First-principles data

When rhombohedral ordered AgTa0.5Nb0.5O3 [No. 146] is calculated with an optimally tuned hybrid with spin-orbit coupling, the computed bandgap is 4.52 eV. We ran DD-RSH-CAM with spin-orbit coupling on MgGeSb2 [I-42d] and found that its computed bandgap is 0.90 eV. We ran HSE06 on orthorhombic Sn4GeSbI [No. 22] and found that its computed bandgap is 0.64 eV. When orthorhombic Ba4Ru3O15 [No. 36] is calculated with HSE06, the computed bandgap is 1.70 eV. When monoclinic SrMgBeAl2N4 [No. 10] is calculated with HSE06, the computed bandgap is 3.85 eV. When Ag2Al2Se3S [C2] is calculated with DD-r2SCANH with spin-orbit coupling, the computed bandgap is 2.97 eV. When monoclinic BiAsO3 [No. 7] is calculated with DD-RSH-CAM with spin-orbit coupling, the computed bandgap is 4.21 eV. When orthorhombic ordered K0.5Li5.5BP3O8 [No. 44] is calculated with HSE06, the computed bandgap is 1.18 eV. We ran r2SCANh on trigonal CuTcO4 [No. 152] and found that its computed bandgap is 1.89 eV. When Lu3ScSi4O14 [P2] is calculated with HSE06, the computed bandgap is 6.56 eV. We ran HSE06 on cubic Al2O [No. 225] and found that its computed bandgap is 0.00 eV. When monoclinic Zn6GaAlSb4Te5 [No. 4] is calculated with r2SCAN+rVV10, the computed bandgap is 1.25 eV.